First-principles data

| Formula | Space group | System | Method | Mean distance to the nearest neighbour [Å] | Shortest distance from Si to its first shell of neighbours [Å] | Longest distance from Si to its first shell of neighbours [Å] |
|---|---|---|---|---|---|---|
| Sn4Ge3Si3 | Imm2 | -4.5% biaxial strain in the (001) plane, other dimensions held | DFT (r2SCAN) | 2.468 | 2.357 | 2.519 |